{"compound": "Ba3CoO5", "space_group": "I4/mcm", "method": "DFT (r2SCAN)", "elongation of the equilibrium shape": 1.338, "flatness of the equilibrium shape": 1, "share of the equilibrium shape on its main form of face [%]": 43, "mean surface energy of the equilibrium shape [J/m²]": 0.76, "formation energy of a 5 nm particle [eV per atom]": -2.305, "sphericity of the equilibrium shape": 0.93}
{"compound": "TiVC", "space_group": "Pnma", "method": "DFT (r2SCAN)", "elongation of the equilibrium shape": 1.04, "flatness of the equilibrium shape": 1.179, "share of the equilibrium shape on its main form of face [%]": 24, "mean surface energy of the equilibrium shape [J/m²]": 2.73, "formation energy of a 5 nm particle [eV per atom]": -0.361, "sphericity of the equilibrium shape": 0.95}
{"compound": "GdNi4Al", "space_group": "Cmmm", "method": "DFT (r2SCAN)", "elongation of the equilibrium shape": 1.11, "flatness of the equilibrium shape": 1.01, "mean surface energy of the equilibrium shape [J/m²]": 1.955, "formation energy of a 5 nm particle [eV per atom]": -0.254, "sphericity of the equilibrium shape": 0.96}
{"compound": "ZnNb12Se16", "space_group": "P-1", "method": "r2SCAN+rVV10", "remark": "with most of the surface rearranged", "elongation of the equilibrium shape": 1.18, "flatness of the equilibrium shape": 1.09, "share of the equilibrium shape on its main form of face [%]": 15, "mean surface energy of the equilibrium shape [J/m²]": 0.89, "formation energy of a 5 nm particle [eV per atom]": -0.812, "sphericity of the equilibrium shape": 0.93}
{"compound": "Lu3Ir", "space_group": "Pnma", "method": "r2SCAN+rVV10", "elongation of the equilibrium shape": 1.01, "flatness of the equilibrium shape": 1.04, "share of the equilibrium shape on its main form of face [%]": 20, "mean surface energy of the equilibrium shape [J/m²]": 1.47, "formation energy of a 5 nm particle [eV per atom]": -0.370, "sphericity of the equilibrium shape": 0.97}
{"compound": "Zn3O(SO4)2", "space_group": "P2_1/m", "method": "DFT (r2SCAN)", "elongation of the equilibrium shape": 1, "flatness of the equilibrium shape": 1.23, "share of the equilibrium shape on its main form of face [%]": 24, "mean surface energy of the equilibrium shape [J/m²]": 0.59, "formation energy of a 5 nm particle [eV per atom]": -1.510}
{"compound": "Hg4TeSeS2", "space_group": "I-42m", "method": "r2SCAN+rVV10", "elongation of the equilibrium shape": 1, "flatness of the equilibrium shape": 1.24, "share of the equilibrium shape on its main form of face [%]": 41, "mean surface energy of the equilibrium shape [J/m²]": 0.29, "formation energy of a 5 nm particle [eV per atom]": -0.113, "sphericity of the equilibrium shape": 0.94}
{"compound": "TaPd6In", "space_group": "P4/mmm", "method": "DFT (r2SCAN)", "elongation of the equilibrium shape": 1, "flatness of the equilibrium shape": 1.21, "mean surface energy of the equilibrium shape [J/m²]": 1.715, "formation energy of a 5 nm particle [eV per atom]": -0.325, "sphericity of the equilibrium shape": 0.94}
{"compound": "RbLiNd2Mo4O16", "space_group": "C2/c", "method": "DFT (r2SCAN)", "elongation of the equilibrium shape": 1.43, "flatness of the equilibrium shape": 1.3, "share of the equilibrium shape on its main form of face [%]": 37, "mean surface energy of the equilibrium shape [J/m²]": 0.51, "formation energy of a 5 nm particle [eV per atom]": -2.550, "sphericity of the equilibrium shape": 0.876}
{"compound": "Co2FeAl", "space_group": "Fm-3m", "method": "DFT (r2SCAN)", "elongation of the equilibrium shape": 1, "flatness of the equilibrium shape": 1, "mean surface energy of the equilibrium shape [J/m²]": 2.634, "formation energy of a 5 nm particle [eV per atom]": -0.160, "sphericity of the equilibrium shape": 0.96}
{"compound": "Cs3CoBr5", "space_group": "I4/mcm", "method": "r2SCAN+rVV10", "elongation of the equilibrium shape": 1.33, "flatness of the equilibrium shape": 1, "share of the equilibrium shape on its main form of face [%]": 32, "mean surface energy of the equilibrium shape [J/m²]": 0.24, "formation energy of a 5 nm particle [eV per atom]": -1.553, "sphericity of the equilibrium shape": 0.935}
{"compound": "Eu4H9", "space_group": "I4/mmm", "method": "DFT (r2SCAN)", "elongation of the equilibrium shape": 1, "flatness of the equilibrium shape": 1.05, "mean surface energy of the equilibrium shape [J/m²]": 0.584, "formation energy of a 5 nm particle [eV per atom]": -0.570}
{"compound": "SrSc4Si5O17", "space_group": "P2_1/m", "method": "r2SCAN+rVV10", "elongation of the equilibrium shape": 1.23, "flatness of the equilibrium shape": 1.13, "share of the equilibrium shape on its main form of face [%]": 24, "mean surface energy of the equilibrium shape [J/m²]": 1.58, "formation energy of a 5 nm particle [eV per atom]": -3.310, "sphericity of the equilibrium shape": 0.925}
{"compound": "Ba2InO3Br", "space_group": "P4/nmm", "method": "DFT (r2SCAN)", "elongation of the equilibrium shape": 1, "flatness of the equilibrium shape": 7.01, "share of the equilibrium shape on its main form of face [%]": 79, "mean surface energy of the equilibrium shape [J/m²]": 0.21, "formation energy of a 5 nm particle [eV per atom]": -2.431, "sphericity of the equilibrium shape": 0.52}
{"compound": "ZrTi2Ga4", "space_group": "I4/mmm", "method": "DFT (r2SCAN)", "elongation of the equilibrium shape": 1, "flatness of the equilibrium shape": 1.22, "share of the equilibrium shape on its main form of face [%]": 42, "mean surface energy of the equilibrium shape [J/m²]": 1.683, "formation energy of a 5 nm particle [eV per atom]": -0.366, "sphericity of the equilibrium shape": 0.96}
{"compound": "Sc5As3", "space_group": "Pnma", "method": "r2SCAN+rVV10", "elongation of the equilibrium shape": 1.02, "flatness of the equilibrium shape": 1.06, "share of the equilibrium shape on its main form of face [%]": 24, "mean surface energy of the equilibrium shape [J/m²]": 1.422, "formation energy of a 5 nm particle [eV per atom]": -1.051, "sphericity of the equilibrium shape": 0.96}
{"compound": "Co6H", "space_group": "P-31m", "method": "DFT (r2SCAN)", "elongation of the equilibrium shape": 1, "flatness of the equilibrium shape": 1.1, "share of the equilibrium shape on its main form of face [%]": 24.4, "mean surface energy of the equilibrium shape [J/m²]": 2.23, "formation energy of a 5 nm particle [eV per atom]": 0.209, "sphericity of the equilibrium shape": 0.95}
{"compound": "LaRhTeO6", "space_group": "P-31c", "method": "DFT (r2SCAN)", "elongation of the equilibrium shape": 1, "flatness of the equilibrium shape": 1.08, "mean surface energy of the equilibrium shape [J/m²]": 1.23, "formation energy of a 5 nm particle [eV per atom]": -1.777, "sphericity of the equilibrium shape": 0.94}
{"compound": "Y4IrTe3", "space_group": "Cmmm", "method": "r2SCAN+rVV10", "elongation of the equilibrium shape": 1.06, "flatness of the equilibrium shape": 1.003, "share of the equilibrium shape on its main form of face [%]": 54, "mean surface energy of the equilibrium shape [J/m²]": 0.77, "formation energy of a 5 nm particle [eV per atom]": -1.217, "sphericity of the equilibrium shape": 0.87}
{"compound": "MoCrAl2B2", "space_group": "Amm2", "method": "DFT (r2SCAN)", "elongation of the equilibrium shape": 1.03, "flatness of the equilibrium shape": 1.26, "share of the equilibrium shape on its main form of face [%]": 43, "mean surface energy of the equilibrium shape [J/m²]": 2.222, "formation energy of a 5 nm particle [eV per atom]": -0.182, "sphericity of the equilibrium shape": 0.92}
{"compound": "MnSiO3", "space_group": "C2/c", "method": "r2SCAN+U", "elongation of the equilibrium shape": 1.259}
{"compound": "Li6TlSn", "space_group": "R-3m", "method": "r2SCAN+rVV10", "elongation of the equilibrium shape": 1, "flatness of the equilibrium shape": 1.04, "mean surface energy of the equilibrium shape [J/m²]": 0.728, "formation energy of a 5 nm particle [eV per atom]": -0.237, "sphericity of the equilibrium shape": 0.97}
{"compound": "In3Te2Se2", "space_group": "C2/m", "method": "r2SCAN+rVV10", "elongation of the equilibrium shape": 1.22, "flatness of the equilibrium shape": 1.16, "share of the equilibrium shape on its main form of face [%]": 29, "mean surface energy of the equilibrium shape [J/m²]": 0.363, "formation energy of a 5 nm particle [eV per atom]": -0.430, "sphericity of the equilibrium shape": 0.90}
{"compound": "In3Se2", "space_group": "R-3m", "method": "r2SCAN+rVV10", "elongation of the equilibrium shape": 1, "flatness of the equilibrium shape": 1.324, "share of the equilibrium shape on its main form of face [%]": 35, "mean surface energy of the equilibrium shape [J/m²]": 0.38, "formation energy of a 5 nm particle [eV per atom]": -0.401, "sphericity of the equilibrium shape": 0.93}